Simulation summary

The reaction imidazole → C3H3N2* + H* (by C-H scission, with the H going to the surface's N) on TiN (100), bare (1.16 nm² supercell) was studied in r2SCAN+rVV10 (remark: its electronic state is in doubt), where its length of the new H-N bond in the product equals 1.02 Å. Within scalar-relativistic CCSD(T), an isolated system of one neutral lithium atom and one neutral copper atom (lowest-energy state found, with respect to the isolated atoms) (remark: not checked against measurements) is found to have an interaction energy at a separation of 0.7 Å of 64.13 eV, an interaction energy at a separation of 0.8 Å of 37.68 eV, an interaction energy at a separation of 0.9 Å of 22.50 eV, an interaction energy at a separation of 1 Å of 13.70 eV, an interaction energy at a separation of 1.1 Å of 8.447 eV and an interaction energy at a separation of 1.2 Å of 5.164 eV. Within transition-state theory on optB88-vdW//r2SCAN+rVV10, the reaction MoCl5 → MoCl4* + Cl* at a full inhibitor layer of acetylacetone (enol) (bound by Hacac → C5H7O2* + H*; 2.6 per nm²) on bare TiSi2(001) in the C54 phase (10 Pa gas pressure, 1.57 nm² cell) (remark: not checked against measurements; an unconfirmed saddle; each molecule is taken to wait as the bound ion; its electronic state is in doubt; other bonds change too; the adsorbed precursor is ionized, so this holds only at about one per cell; the inhibitors move aside, over an unknown barrier; the product can fall back, so it assumes a further step that takes 1 s; the slab has a lower form; with estimated vibrations) is found to have a log10 of net reaction events per site per second at 250 °C, disregarding competing reactions of -2.1, a log10 of net reaction events per site per second at 400 °C, disregarding competing reactions of -1.7 and a log10 of net reaction events per site per second at 550 °C, disregarding competing reactions of -2.1. Within DD-PBE0 on HSE06 geometries, P on Si's site in Si2N2O (space group Cmc21) (charge 0, spin 1/2, about C1 symmetry, nucleus: P with 1 O at 1.69 Å and 3 N at 1.70 to 1.81 Å, part of the defect and with the most spin) (remark: this charge is never the stable one) is found to have a Voronoi atomic spin population ρ of 0.467 electrons. Within HSE06 ΔSCF on r2SCAN+rVV10 geometries, a C atom (in C3H9HfO3; bonded to 3 H and O; one of 3 alike) of the adsorbed product of the step N-H* + Hf(OMe)4 → N-Hf(OMe)3* + MeOH on β-Si3N4(0001) (6.0 NH2/nm², 6.0 NH/nm²) (adsorbed at a surface density of 0.67 × 10¹⁴ per cm²) (remark: not checked against measurements; the product may have lower forms) is found to have a shift in carbon 1s binding energy from that of C bonded to 3 H and O in vapor-phase hafnium tetramethoxide of -2.02 eV. La-substituted Ga0.75Sc0.25N in the zinc blende structure, with a La cation site fraction of 4.17% (cell and ions relaxed to zero stress, single Ga34Sc12La2N48 SQS cell) was studied in DFT-r2SCAN (remark: not checked against measurements), where its unit-cell parameter a equals 4.637 Å. the gas-phase reaction Hf(MeCp)2(CH3)2 + SiH3NHSiH3 → Hf(N(SiH3)2)(MeCp)(CH3)2 + MeCpH (second reactant: a molecular model of an imide bridge; surface modeled: silicon nitride; MeCpH: 1-methylcyclopentadiene) was studied in transition-state theory with Eckart tunneling on PW6B95-D3(BJ)//ωB97X-D3(BJ) (remark: not checked against measurements), where its common logarithm of the high-pressure limiting rate coefficient in cm³ molecule⁻¹ s⁻¹ at 100 °C equals -34.1, its common logarithm of the high-pressure limiting rate coefficient in cm³ molecule⁻¹ s⁻¹ at 200 °C equals -30.4, its common logarithm of the high-pressure limiting rate coefficient in cm³ molecule⁻¹ s⁻¹ at 300 °C equals -28.0 and its common logarithm of the high-pressure limiting rate coefficient in cm³ molecule⁻¹ s⁻¹ at 400 °C equals -26.2. Within r2SCAN+rVV10, single Au atom on freestanding 1T-ZrS2 monolayer with one S vacancy in the top S layer (as adsorbed, bottom-side approach) (remark: this method missed its lab check) is found to have an out-of-plane position relative to the sheet centre plane of -1.23 Å. Within LAK, Ta2OsB2 (space group P4/mnc) (relaxed using the r2SCAN functional) is found to have a resistivity–mean free path product for transport along a, constant-λ approximation of 19.0 ×10⁻¹⁶ Ω m², a resistivity–mean free path product for transport along c, constant-λ approximation of 16.0 ×10⁻¹⁶ Ω m² and a ρ0λ from the directionally averaged conductivity in the constant-mean-free-path approximation of 17.9 ×10⁻¹⁶ Ω m². Within r2SCAN+rVV10, ZrCp(NMe2)3 adsorbed on amorphous HfO2 with 6.7 OH per nm² (non-dissociative adsorption, θ = 0.84 nm⁻²) (remark: not checked against measurements; one small patch, and a learned potential made the glass; a bond of the surface opens) is found to have an electronic adsorption energy ΔE_ads, exothermic negative of -1.68 eV. Within DFT-r2SCAN, an O atom (bonded to 3 In and 1 Ga; 3.02 Å from the defect) at an O vacancy holding one H (charge +1; as H on metal; the missing O was bonded to 3 In and 1 Ga; nearest metals Ga at 1.9 Å, In at 2.2 Å, In at 2.4 Å, In at 2.5 Å and Ga at 3.4 Å) in amorphous 2:1:2 indium-gallium-zinc oxide (remark: not checked against measurements; a learned potential made the glass; without the cell's charged background, about 0.2 eV higher per unit of positive charge; with the core hole its sign may differ) is found to have an initial-state chemical shift of the O 1s binding energy from its mean in the defect-free film of 0.36 eV and an initial-state ΔBE(O 1s) vs. the same atom without the defect of 0.10 eV. hydrogen incorporated interstitially at a Σ = 5 symmetric tilt boundary ((310) boundary plane, [001] rotation axis) in RuAl with the CsCl structure (solute coverage 1.18 atoms/nm²) was studied in DFT-PBEsol (remark: not checked against measurements), where its segregation energy at the most favorable site relative to the corresponding bulk RuAl site, negative if segregating equals -0.49 eV. Within r2SCAN+rVV10//rev-vdW-DF2, the decomposition of surface-bound Si2H6 to surface-bound SiH3SiH2 and H on Mo(110) with 4.5 coadsorbed N(CH3)2 per nm² (surface cell area 1.12 nm²) (remark: the same calculation in rev-vdW-DF2 missed its lab check on clean surfaces' barriers; the saddle is mainly another motion than the bond's breaking) is found to have a transition-state energy referenced to the vapour-phase reactant of 0.51 eV. Aluminum occupying the carbon site at a single Shockley fault with (3,1) stacking on the (0001) plane of SiC (silicon carbide) (space group P6_3mc) (4H, Zhdanov sequence towards the Si face, q = -1) was studied in r2SCAN (VASP), where its Bader charge of Al at the site nearest the fault plane equals 1.9 e, its distance from Al on the site closest to the fault plane to its nearest Si neighbor equals 2.176 Å, its off-center displacement of Al at the site closest to the fault plane equals 0.03 Å, its net atomic charge of Al from Bader analysis, far from the fault equals 1.9 e, its d_min(Al–Si) far from the fault equals 2.174 Å and its distance of the Al atom from its ideal site in the bulk-like region far from the fault equals 0.01 Å. Within HSE06 on r2SCAN+rVV10 geometries, layered h-GaN (constrained flat) with 12.5 cat.% Be and charge-compensating nitrogen vacancies (4.17% of N sites) (cell and ions relaxed to zero stress, single Ga42Be6N46 SQS cell) (remark: not checked against measurements) is found to have an energy referenced to the wurtzite polymorph of 450.1 meV per formula unit. Within PBE0-D3(BJ)/SMD//B3LYP-D4, Si-N bond breaking in silicon nitride (modeled by the cluster Si(NH2)3-NH2) by an aqueous etchant of HF plus HCl (associative mechanism, 3 additional explicit waters, preformed etchant complex at 1 mol/L) (remark: this method missed its lab check) is found to have a Gibbs free energy of association of the separated reactants into the reactant complex at 25 °C of -50.2 kJ mol⁻¹, a ΔG‡(TS1) vs. separated reactants (Si–F formation, 25 °C) of -23.7 kJ mol⁻¹, a ΔG(INT1, adduct) at 25 °C relative to separated reactants of -121.3 kJ mol⁻¹, a relative free energy at 25 °C of the adduct formed as the second intermediate, with the sum of the isolated reactants set to zero of -120.3 kJ mol⁻¹, a Gibbs free energy of TS2 (Si–N bond cleavage) relative to the separated reactants at 25 °C of -80.1 kJ mol⁻¹ and a Gibbs free energy of the product complex relative to the separated reactants at 25 °C of -155.6 kJ mol⁻¹. the surface reaction RhCl(CO)2(ads) + B(ads) → Rh(CO)2(ads) + BCl(ads) on Rh(111) bearing 23.8 preadsorbed B per nm² (surface cell area 1.01 nm²) was studied in r2SCAN+rVV10//rev-vdW-DF2 (remark: the same calculation in rev-vdW-DF2 missed its lab check on clean surfaces' barriers; the surface itself rearranges; an adsorbed state may be short-lived; it may split as it lands; the layer has a lower arrangement that the search missed; the barrier may be too high, as the path starts above the reactants' lowest state; the layer rearranges into a lower form than its reference; the slab's lower magnetic state isn't used), where its transition-state energy relative to the separately adsorbed reactants equals 2.08 eV. Within DFT (LDA), polar o-phase (Pca21) HfO2 containing uncompensated O vacancies at a site concentration of 3.12% (single-domain (111)-oriented film, -2% biaxial strain, Hf32O62 supercell, axis 1 along the long axis, axis 3 along the polarization referenced to fluorite) (remark: not checked against measurements) is found to have an elastic stiffness C11 of 459 GPa, an elastic stiffness C22 of 413 GPa, an elastic stiffness C33 of 356 GPa, an elastic stiffness C23 of 140 GPa, an elastic stiffness C13 of 150 GPa and an elastic stiffness C12 of 199 GPa. Within LAK + Boltzmann transport with a constant mean free path, Zr4Al3 (space group P6/mmm) (relaxed using the r2SCAN functional) (remark: not checked against measurements) is found to have a transverse orbital magnetoresistance ratio averaged over three axes for field times mean free path of 100 T nm of 1.9 %, a transverse orbital magnetoresistance ratio averaged over three axes for field times mean free path of 1000 T nm of 59 %, an orbital contribution to the longitudinal magnetoresistance at Bλ = 100 T nm, averaged over x, y and z of 0.53 % and an orbital contribution to the longitudinal magnetoresistance at Bλ = 1000 T nm, averaged over x, y and z of 13 %. the gas-phase reaction PdCp(allyl) + HF → Pd(allyl)F + CpH was studied in transition-state theory on ωB97M(2)//PBE0-D3(BJ) (remark: not checked against measurements; the saddle lies below the separated products; the barrier from the reactants' complex may be much higher), where its log10(k′/s⁻¹), with k′ the pseudo-first-order rate constant at 100 Pa co-reactant and 200 °C equals -4.4, its log10(k′/s⁻¹), with k′ the pseudo-first-order rate constant at 100 Pa co-reactant and 300 °C equals -2.3 and its log10(k′/s⁻¹), with k′ the pseudo-first-order rate constant at 100 Pa co-reactant and 400 °C equals -1.5. An O atom (bonded to 1 In and 2 Ga; 2.45 Å from the defect) at an O vacancy (charge +2; the missing O was bonded to 2 In and 1 Ga; nearest metals Ga at 2.0 Å, Ga at 2.4 Å, In at 2.4 Å, In at 3.0 Å and Ga at 3.0 Å) in amorphous 1:3:2 indium-gallium-zinc oxide was studied in HSE06 on r2SCAN geometries (remark: such values missed their lab check; a learned potential made the glass; includes a lasting rearrangement of the glass), where its ¹⁷O C_Q equals 5.71 MHz. Within one-shot HSE06 on r2SCAN+rVV10 orbitals and geometries, an unsupported w-ZnO(11-20) film (P6_3mc, 10 cation layers) (with 4 adsorbed H2O per face in a 29 Å² surface unit cell) (remark: not checked against measurements; some molecules are loosely bound and turn easily; sensitive to the arrangement of H) is found to have a change in ionization potential relative to the bare film (from the bulk VBM, averaged over both surfaces) of 0.14 eV. The reaction Si-C + H2 → Si-H + H-C of one molecule with one Si-C bond in non-crystalline SiCN hydrogenated to 39 at.% H (cell formula Si36N22C28H54) (1.95 Å bond selected for a low-energy activated complex, first shell of 2 N and 2 C for the attacked Si, 1 H and 3 Si for the leaving C, Si–C–neighbor angles 85°, 108°, 122°) was studied in r2SCAN on r2SCAN+rVV10 geometries (remark: the same calculation in r2SCAN+rVV10 missed its lab check on reaction energies; the glass is a bond-switching model), where its ΔrE relative to the infinitely separated molecule and glass, negative if exoergic equals -0.42 eV. Within HSE06 (partly with r2SCAN force constants) + T-matrix and Boltzmann transport, Ca on Al's site in α-Al2O3 (space group R-3c) (charge -1, no free-carrier scattering, 1e20 defects/cm³) (remark: the same calculation in r2SCAN missed its lab check on dopants that give free carriers; the defect's scattering is probably a little low) is found to have an in-plane (⊥ c) lattice thermal conductivity at room temperature of 30.2 W m⁻¹ K⁻¹ and a lattice thermal conductivity along the c axis at room temperature of 30.4 W m⁻¹ K⁻¹.